First-principles data

When the (110) surface of RhPdZnAl (P4mm) (8.5 Å film) is calculated with HSE12s, the work function is 4.72 eV. When the (100) facet of tetragonal MoNb5Ti2 (I4/mmm, tetragonal) (film thickness 11.4 Å) is calculated with r2SCAN, the work function is 4.59 eV. We ran v2-sregTM on the (11-20) surface of Sc2TeSe (P-6m2) (7.7 Å film) and found that its work function is 3.50 eV. We ran PBEsol on the (001) facet of orthorhombic AlAg2SrSe4 (I222, orthorhombic) (film thickness 7.8 Å) and found that its work function is 5.81 eV. When the (11-20) surface of Hf4SbAsP2 (P-6m2) (3.7 Å film) is calculated with HSE06, the work function is 4.57 eV. When the (0001) facet of rhombohedral Al3Ag2 (R-3m, rhombohedral) (film thickness 10.8 Å) is calculated with PBEsol, the work function is 4.41 eV. When the (110) facet of tetragonal Ta2Ti (I4/mmm, tetragonal) (film thickness 11.6 Å) is calculated with TASK, the work function is 4.44 eV. We ran r²SCAN+rVV10 on the (110) facet of monoclinic RuTa5 (C2/m, monoclinic) (film thickness 9.2 Å) and found that its work function is 3.88 eV. When a (0001)-oriented film of FeMn3 (film thickness ca. 12 Å, {0001} surface in the underlying hexagonal setting, Co substitution at the outermost Fe positions) is calculated with PBEsol, the work function is 5.02 eV. When the (111) facet of cubic Sn2Sc6N (Fm-3m, cubic) (film thickness 10.3 Å) is calculated with PBEsol, the work function is 3.83 eV. We ran MS-B86bl on the (100) facet of monoclinic Sc4STe5 (C2/m, monoclinic) (film thickness 8.4 Å) and found that its work function is 4.71 eV. We ran optPBE-vdW on a sheet of Hf2TiTe6 (C2/m) (1 layer) and found that its work function is 4.97 eV. We ran PBEsol on the (010) facet of monoclinic NbZrLaN3 (P2_1/m, monoclinic) (film thickness 9.9 Å) and found that its work function is 3.11 eV. We ran r2SCAN on the (0001) facet of rhombohedral Ni9Ti2Zr (R-3m, rhombohedral) (film thickness 12.5 Å) and found that its work function is 4.96 eV. When the (100) facet of tetragonal RuThSi3 (I4mm, tetragonal) (film thickness 6.3 Å) is calculated with r²SCAN+SOC, the work function is 4.02 eV. When a (10-10)-oriented film of SnHgCa (with a thickness of about 8 Å) is calculated with HISS+SOC, the work function is 4.26 eV. We ran optB86b-vdW on a 2D slab of monoclinic MoTiSe4 (C2/m, monoclinic) (2-layer stack) and found that its work function is 5.81 eV. When the (101) facet of tetragonal Au4MnHf (P4/mmm, tetragonal) (film thickness 9.6 Å) is calculated with r2SCAN, the work function is 4.77 eV. We ran HSE06 on a (100) film of Ta4Rh5 (about 8 Å thick ({110} on the underlying cubic axes)) and found that its work function is 4.13 eV. When the (100) surface of LaZnAl (Imm2) (9.2 Å film) is calculated with WC, the work function is 2.96 eV. We ran r²SCAN+SOC on the (110) facet of orthorhombic Mo3TaTi (Fmm2, orthorhombic) (film thickness 10.4 Å) and found that its work function is 3.85 eV. We ran PBEsol on the (11-20) facet of trigonal Ti2NbC3 (P-3m1, trigonal) (film thickness 9.2 Å) and found that its work function is 3.93 eV. We ran HSE06 on the (11-20) facet of rhombohedral NiPtBa2 (R3m, rhombohedral) (film thickness 8.6 Å) (remark: doubtful) and found that its work function is 2.43 eV. When the (101) facet of tetragonal CuHfGe2 (P4/nmm, tetragonal) (film thickness 3.5 Å) is calculated with LDA, the work function is 4.65 eV. We ran HSE06 on the (001) facet of orthorhombic PbBa2 (Pnma, orthorhombic) (film thickness 5.3 Å) and found that its work function is 1.78 eV. We ran r²SCAN+SOC on the (10-10) surface of YNb2B6 (P6/mmm) (18.8 Å film) and found that its work function is 5.04 eV. We ran r2SCAN on the (100) facet of tetragonal CuZrGeAs (P4/nmm, tetragonal) (film thickness 3.7 Å) (remark: doubtful) and found that its work function is 4.70 eV. We ran r2SCAN on the (100) facet of tetragonal NiRh4Ir4 (I4/mmm, tetragonal) (film thickness 8.0 Å) and found that its work function is 4.64 eV. We ran PBEsol on the (10-10) facet of hexagonal InPtTh (P-62m, hexagonal) (film thickness 6.5 Å) and found that its work function is 3.20 eV. We ran PBEsol on the (110) facet of orthorhombic SnRh2 (Pnma, orthorhombic) (film thickness 10.0 Å) and found that its work function is 4.56 eV. When the (001) facet of cubic aluminium (Al) (P4_132, cubic) (film thickness 6.9 Å) is calculated with r2SCAN, the work function is 4.20 eV. As measured, Al (fcc, Fm-3m) has a work function of 4.41 eV ((001) face). When the (111) facet of L12 Rh3Ta (film thickness 6.7 Å) is calculated with r²SCAN+SOC, the work function is 5.04 eV.